Within PBEsol, Ba₂Ag₅BiSe₃S₃ in Cm is found to have an enthalpy of formation of -0.73 eV atom⁻¹.
InGaSbN in P4/nmm was studied in HSE06, where its enthalpy of formation equals 0.50 eV atom⁻¹.
Zr₄In₂CO in P3̄m1 was studied in r²SCAN, where its enthalpy of formation equals -1.17 eV atom⁻¹.
Within HSE06, SrSnO₃ (strontium tin oxide) in Cmcm is found to have an enthalpy of formation of -2.20 eV atom⁻¹.
Within r²SCAN, La4CSeS2 in P2/m is found to have an enthalpy of formation of -1.86 eV atom⁻¹.
Sc₂IrAg in P4/mmm was studied in MS2 (remark: doubtful: it includes the strain energy of another functional's geometry), where its enthalpy of formation equals -0.65 eV atom⁻¹.
Within LDA, SrCa2Te3 in P-3m1 is found to have an enthalpy of formation of -1.72 eV atom⁻¹.
Within r2SCAN+SOC, BaZnAlSi2 in I-4m2 is found to have an enthalpy of formation of -0.29 eV atom⁻¹.
Within PBEsol, Ag2LaZn3 in P6/mmm is found to have an enthalpy of formation of -0.29 eV atom⁻¹.
Within rMS-RPBEl, PdCuZn₂ in P4/mmm is found to have an enthalpy of formation of -0.33 eV atom⁻¹.
Within N12, BaCaSe₂ in P6₃/mmc is found to have an enthalpy of formation of -1.82 eV atom⁻¹.
Ba₂La₂O₂S₃ in C2/m was studied in MACE-MPA-0 (machine-learned potential), where its enthalpy of formation equals -2.58 eV atom⁻¹.